Task: estimate the WC result for the (112̄0) face of trigonal In₂GaPSb₂ (P3m1, trigonal) (slab thickness = 8.7 Å) (remark: doubtful: it includes the strain energy of another functional's geometry).
Answer: surface energy 0.5 J/m2